Calculated properties

r²SCAN+rVV10 gives a free-standing (001) film of 6 cation layers cut from polar orthorhombic (Pca21) Hf0.5Zr0.5O2 (polar axis c, Hf and Zr in alternate planes, 1×2 cell, with 2 × (OH⁻ added on the positive face and H⁺ added on the negative face), doped with 1 Ba for Hf and 1 O vacancy per 53 Å² cell, dopants in the outermost cation layer at the polarization's positive face) (remark: not checked against measurements; includes a lasting rearrangement of the host) a mean change on doping in the bond vectors of cation layer 1 (counted from the polarization's positive face) of 0.67 Å, a mean change on doping in the bond vectors of cation layer 2 (counted from the polarization's positive face) of 0.22 Å, a mean change on doping in the bond vectors of cation layer 3 (counted from the polarization's positive face) of 0.07 Å, a mean change on doping in the bond vectors of cation layer 4 (counted from the polarization's positive face) of 0.03 Å, a mean change on doping in the bond vectors of cation layer 5 (counted from the polarization's positive face) of 0.01 Å and a mean change on doping in the bond vectors of cation layer 6 (counted from the polarization's positive face) of 0.00 Å. HISS gives a lanthanum-on-aluminum substitution in alpha-Al₂O₃ (net spin 1 μB at charge +1 and 0 μB at charge 0) (remark: the carrier changes its orbital on the way; such barriers missed their lab check, and real ones can be far lower) a Marcus capture barrier (hole capture at charge 0) of 0.02 eV. r²SCAN predicts that vacancy-assisted vanadium migration in trigonal Ta₂C [P3̄m1] (on Ta's site, paired with a vacancy of Ta) (remark: not checked against measurements) has a solute-vacancy binding energy (positive if they attract) of 0.10 eV. GGA-PBEsol predicts that the polar Pca2₁ phase of Hf₀.₅Zr₀.₅O₂ with 6.25 cat.% Er and compensating vacancies on 1.56% of O sites ((001) film at 0% biaxial strain, one quasi-random Hf15Zr15Er2O63 cell, uniform polarization reversal with the polar and spacer layers swapping roles) (remark: the same calculation in r2SCAN+rVV10 missed its lab check; real films switch at far lower fields) has an intrinsic coercive field from the path's steepest slope (forward) of 10.6 MV/cm and an intrinsic coercive field from the path's steepest slope (backward) of 7.8 MV/cm.